Computed values

We ran r2SCAN + harmonic transition-state theory on a Ge dangling bond (backed by three Ge) near the interface of GeO2 on Ge(001) (0.9 Å into the Ge from interface 1, total charge 0, reaction: Ge• + H2 → Ge-H + H) (remark: one path at one site in one model; only H's modes are counted; no tunnelling; not checked against measurements) and found that its k_f,H/k_f,D at 125 °C is 4.7 and its k_f,H/k_f,D at 400 °C is 2.8.
We ran r2SCAN + harmonic transition-state theory on V_O close to the interface in SiO2/Si(001) model 2 (0.3 Å into the amorphous SiO2 from interface 1, total charge +1, reaction: among the atoms of Si-H-Si, a step that breaks Si-H and forms Si-Si and O-H) (remark: one path at one site in one model; a more direct path may be much lower; only H's modes are counted; no tunnelling; not checked against measurements) and found that its k_f,H/k_f,D at 125 °C is 3.1, its k_f,H/k_f,D at 400 °C is 2.0, its reverse H/D kinetic isotope effect at 125 °C is 4.7 and its reverse H/D kinetic isotope effect at 400 °C is 2.4.
When near-interface oxygen vacancy in a-SiO2/a-InGaZnO4, structural model 2 (2.3 Å into the amorphous InGaZnO4 from interface 1, total charge +1, reaction: H in the O vacancy → the vacancy + H on a nearby anion) is calculated with r2SCAN + harmonic transition-state theory (remark: one path at one site in one model; may include a change elsewhere in the stack; only H's modes are counted; no tunnelling; not checked against measurements), the k_f,H/k_f,D at 125 °C is 1.9 and the k_f,H/k_f,D at 400 °C is 1.6.
We ran r2SCAN + harmonic transition-state theory on an O vacancy near the interface of amorphous Al2O3 on amorphous InGaZnO4 (1.6 Å into the amorphous InGaZnO4 from interface 2, total charge 0, reaction: the O vacancy + H2 → 2 H on its cations) (remark: one path at one site in one model; only H's modes are counted; no tunnelling; not checked against measurements) and found that its k_f,H/k_f,D at 125 °C is 4.4, its k_f,H/k_f,D at 400 °C is 2.8, its reverse H/D kinetic isotope effect at 125 °C is 2.0 and its reverse H/D kinetic isotope effect at 400 °C is 1.7.
We ran r2SCAN + harmonic transition-state theory on an N DB with two Ga back bonds and one Al back bond near the Si3N4/Al0.25Ga0.75N interfaces on the polar faces (1.0 Å into the Al0.25Ga0.75N from interface 2, the N face, (000-1), of Al0.25Ga0.75N against Si3N4, total charge 0, reaction: N-H + H′2 → N-H′ + HH′) (remark: one path at one site in one model; an end point may not be fully relaxed; more than one step, with one saddle converged; only H's modes are counted; no tunnelling; not checked against measurements) and found that its k_f,H/k_f,D at 125 °C is 1.9 and its k_f,H/k_f,D at 400 °C is 1.9.
When intact Al–O bond near the amorphous Al2O3/amorphous In3GaZn2O8 interface (2.8 Å into the amorphous Al2O3 from interface 2, total charge 0, reaction: among the atoms of Al-O + HF, a step that breaks O-Al, Al-O, Al-O and O-H and forms Al-O, Al-O and O-H) is calculated with r2SCAN + harmonic transition-state theory (remark: one path at one site in one model; a more direct path may be much lower; an end point may not be fully relaxed; more than one step, with one saddle converged; only H's modes are counted; no tunnelling; not checked against measurements), the k_f,H/k_f,D at 125 °C is 1.7, the k_f,H/k_f,D at 400 °C is 1.5, the reverse H/D kinetic isotope effect at 125 °C is 1.9 and the reverse H/D kinetic isotope effect at 400 °C is 1.6.
When a Si dangling bond (backed by three Si, a centre of the Pb family) near the interface of Si4O5N2/Si(001) interface (0.9 Å into the Si from interface 1, total charge 0, reaction: Si-H → bare Si + H on a nearby anion) is calculated with r2SCAN + harmonic transition-state theory (remark: one path at one site in one model; only H's modes are counted; no tunnelling; the same calculation in HSE06 missed its lab check), the k_f,H/k_f,D at 125 °C is 2.0, the k_f,H/k_f,D at 400 °C is 1.7, the reverse H/D kinetic isotope effect at 125 °C is 4.4 and the reverse H/D kinetic isotope effect at 400 °C is 2.5.